- amorphous HfO2 with 6.7 F atoms/nm², intact adsorbed WF6, adsorbate coverage of 0.84 per nm²: r²SCAN on r²SCAN+rVV10 geometries (remark: one small patch, and a learned potential made the glass; the surface is metastable, as it has a lower form; a bond of the surface opens) adsorbate-induced vacuum level shift relative to the adsorbate-free surface 0.94 eV